Computed values

According to HSE06, RuIrO4 in Cmmm has a DOS near E_F (about ±0.2 eV) of 0.317 states/eV per atom.
At the r²SCAN+SOC level, Y3AsTe2 in P-3m1 (+1.5% biaxial strain in the (0001) plane) shows a DOS near E_F (about ±0.2 eV) of 0.444 states/eV per atom, a ΔE vs. the undeformed cell of 3.953 meV per atom and a half-trace of the in-plane stress tensor (compression negative) of 1.473 GPa.
At the r²SCAN+SOC level, YCoAl2 in Cmcm (+1.5% uniaxial strain along [100]) shows a DOS near E_F (about ±0.2 eV) of 0.727 states/eV per atom, a ΔE vs. the undeformed cell of 1.595 meV per atom and a longitudinal stress in uniaxial tension (+) or compression (−) of 1.849 GPa.
According to PBEsol, ZrNiSi2 in P4/nmm has a DOS near E_F (about ±0.2 eV) of 0.623 states/eV per atom, a polycrystalline shear modulus in the Voigt-Reuss-Hill approximation of 91.76 GPa, an isotropic Young's modulus in the Voigt–Reuss–Hill (VRH) scheme of 227.3 GPa, a C11 of 252.3 GPa, a C12 of 92.59 GPa and a C13 of 106.1 GPa.